Within HSE06-D3(BJ)//r2SCAN+rVV10, the reaction C4H12NOSi* + H2 → C4H13NOSi + H* at a full inhibitor layer of bis(dimethylamino)dimethylsilane (bound by SiMe2(NMe2)2 + H* → SiC4H12N* + C2H7N; 2.0 per nm²) on amorphous TiO2 with 4.1 OH per nm² (1.46 nm² cell) (remark: r2SCAN+rVV10 missed its lab check on layers' densities and losses; one patch of a glass that a learned potential made) is found to have an energy barrier with respect to the adsorbed state of 1.74 eV, a TS energy relative to separated reactants of 1.65 eV, an E(adsorbed products) − E(separated reactants) of 1.42 eV, a net reaction energy with reactants and products at infinite separation of 2.53 eV and an energy of desorption of the volatile product of 1.12 eV.
Within rev-vdW-DF2//r2SCAN+rVV10, the etch step (*Si)2(*SiF)SiF → the surface without it + SiF2(g) (SiF2 leaving, with its neighbour's F; once the site has reacted with 1 F2) on bare Si(100), with buckled dimers (p(2×2)) (1.18 nm² cell) (remark: r2SCAN+rVV10 missed its lab check on barriers; for the first to leave a perfect terrace; it's only for a move to another site; its electronic state is in doubt; the saddle may be that of another motion) is found to have an Ea of 3.45 eV and a reverse reaction barrier with an intermediate as the initial state of 1.97 eV.
The reaction imidazole → C3H3N2* + H* (by C-H scission, with the H going to the surface's N) on bare (100) face of TiN (in-plane cell area 1.16 nm²) was studied in RPBE//r2SCAN+rVV10 (remark: r2SCAN+rVV10 missed its lab check on barriers; its electronic state is in doubt), where its energy barrier with respect to the adsorbed state equals 1.27 eV and its TS energy relative to separated reactants equals 1.00 eV.
The etch step (*O)2SiF(OH) + HF(g) → (*O)SiF2(OH) + *OH (HF breaking the Si-O back bond) on OH-terminated α-quartz SiO2(0001) (9.7 geminal silanols/nm²) (1.44 nm² slab cell) was studied in RPBE//r2SCAN+rVV10 (remark: r2SCAN+rVV10 missed its lab check on barriers), where its reaction barrier with respect to the adsorbed reactant equals 1.73 eV, its TS energy relative to separated reactants equals 1.49 eV and its transition-state energy relative to the final state, ETS − EFS equals 1.17 eV.
Within optB88-vdW//r2SCAN+rVV10, the reaction O-H* + Mo(PhEt)2 → O-Mo(PhEt)(PhEt·H)* (Mo(PhEt)2 = bis(ethylbenzene)molybdenum) at a full inhibitor layer of ethanol (bound by EtOH + OH* → C2H5O* + H2O; 5.4 per nm²), less one molecule per cell, on amorphous Al2O3 with 7.2 OH per 100 Å² of surface (in-plane cell area 1.11 nm²) (remark: not checked against measurements; a spectator ligand has slipped on or left its metal; an unconfirmed saddle; crowded by its periodic images; one patch of a glass that a learned potential made; the slab has a lower form) is found to have an energy barrier with respect to the adsorbed state of 2.58 eV.
The reaction H2(g) + Cl* → H* + HCl(g) (exchange with a surface group; the two bonds swap partners) at a surface Si atom on Si(001)-2x1:Cl containing one C atom in the subsurface position right below the reaction site (in-plane supercell area 2.36 nm²) was studied in RPBE//r2SCAN+rVV10 (remark: not checked against measurements), where its activation energy with respect to the adsorbed reactant equals 2.24 eV, its transition state energy with respect to the isolated reactants equals 2.25 eV and its reverse barrier from the adsorbed products equals 1.83 eV.
The reaction Ge (second layer) + Si (top layer) → Ge (top layer) + Si (second layer) (direct exchange between the top two layers; the two bonded atoms swap places directly, with no adatom or vacancy to help) on biaxially strained H-covered Si(001)-(2×1), ε = +1.5% (in-plane supercell area 2.44 nm²) was studied in HSE06-D3(BJ)//r2SCAN+rVV10 (remark: not checked against measurements; a bare dimer is flat rather than buckled in some state; on this stretched face a flat dimer may be lower), where its Ea equals 3.78 eV and its reverse barrier height Eb,rev equals 3.67 eV.
The reaction N-H* + MoO2(acac)2 → N-MoO2(acac)* + Hacac (MoO2(acac)2 = bis(acetylacetonato)dioxomolybdenum) at a full inhibitor layer of acetylacetone (enol) (bound by Hacac + NH2* → C5H7O2* + NH3; 3.4 per nm²), less one molecule per cell, on amorphous Si3N4, surface groups: 4.3 NH2/nm² + 4.3 NH/nm² (in-plane cell area 1.16 nm²) was studied in rev-vdW-DF2//r2SCAN+rVV10 (remark: not checked against measurements; crowded by its periodic images; its edge-sharing tetrahedra may be unusually reactive; one patch of a glass that a learned potential made; the slab has a lower form), where its energy barrier with respect to the adsorbed state equals 2.17 eV.
Within rev-vdW-DF2//r2SCAN+rVV10, the reaction SiMe3(NMe2) → SiMe3* + NMe2* (dissociative adsorption) on bare GaN(10-10) facet (in-plane supercell area 0.99 nm²) (remark: r2SCAN+rVV10 missed its lab check on barriers) is found to have an activation energy with respect to the adsorbed reactant of 0.45 eV, a transition state energy with respect to the isolated reactants of -1.06 eV and a reverse barrier height Eb,rev of 0.80 eV.
Within rev-vdW-DF2//r2SCAN+rVV10, the reaction N-H* + Ru(cymene)(chd) → N-Ru(cymene)(chd·H)* (Ru(cymene)(chd) = (1,3-cyclohexadiene)(p-cymene)ruthenium) on AlN(0001) with 75% of the surface Al atoms bearing NH2 and 25% bearing NH3 (in-plane cell area 1.00 nm²) (remark: r2SCAN+rVV10 missed its lab check on barriers; a higher saddle may lie on the way; a lower path may exist; crowded by its periodic images; the polar slab has an unscreened field) is found to have an energy barrier with respect to the adsorbed state of 2.30 eV and a TS energy relative to separated reactants of 1.52 eV.
Within r2SCAN+rVV10, the reaction SnCl3* → SnCl2* + Cl* (decomposition of an adsorbed fragment; the group's Cl moves to a surface Ge atom that is bonded to its site, and its Sn atom bonds to a surface Ge atom that is bonded to its site) at neighbouring atoms of two dimers in one row (Ge-SnCl3 and Ge-Cl) on otherwise clean Ge(001)-2×1 (2.56 nm² cell) (remark: this method missed its lab check on barriers; the initial surface has a lower form; the reference surface relaxed to a lower form; the saddle covers only part of the step; the saddle may be that of another motion; the surface rearranged as it relaxed) is found to have an Ea of 0.08 eV.
The reaction SiH4(g) → SiH3* + H* (dissociative adsorption) at the two atoms of one dimer (bare Si and bare Si) on clean Si(001)-(2×1) with one Sb atom in the nearest equivalent top-layer site not bonded to the reaction site (in-plane supercell area 2.36 nm²) was studied in RPBE//r2SCAN+rVV10 (remark: r2SCAN+rVV10 missed its lab check on barriers), where its activation energy with respect to the adsorbed reactant equals 0.28 eV, its transition state energy with respect to the isolated reactants equals 0.34 eV, its reverse barrier height Eb,rev equals 2.08 eV and its overall barrier height, largest energy difference between any state and a later, higher one equals 0.34 eV.
The reaction AlMe2(OiPr) → AlMe(OiPr)* + Me* (AlMe2(OiPr) = isopropoxodimethylaluminium) on amorphous HfO2 with 6.7 OH per nm² (1.19 nm² cell) was studied in ωB97M-V//r2SCAN+rVV10 (remark: r2SCAN+rVV10 missed its lab check on barriers; includes a rearrangement of the surface; one patch of a glass that a learned potential made), where its energy barrier with respect to the adsorbed state equals 0.86 eV.
Within RPBE//r2SCAN+rVV10, the ligand transfer F* + HCl → Cl* + HF, which hands Cl to a top Zr atom (originally bonded to 6 F) on (100) face of β-ZrF4 (1.54 nm² slab cell) (remark: r2SCAN+rVV10 missed its lab check on barriers; a barrierless path may exist) is found to have a reaction barrier with respect to the adsorbed reactant of 0.34 eV, a TS energy relative to separated reactants of 0.53 eV, a reverse barrier from the adsorbed products of 0.09 eV and an overall activation energy with desorption included, taken as the largest climb from any state to a later one of 0.53 eV.
Within optB88-vdW//r2SCAN+rVV10, the reaction Mo(C6H6)2 → C12H11Mo* + H* (by C-H scission) at a full inhibitor layer of acetic acid (bound by AcOH → C2H3O* + O* + ½ H2; 3.9 per nm²), less one molecule per cell, on clean Mo(110) (in-plane cell area 1.54 nm²) (remark: not checked against measurements; a spectator ligand has slipped on or left its metal; an unconfirmed saddle; the inhibitors move aside, over an unknown barrier) is found to have an energy barrier with respect to the adsorbed state of 0.27 eV.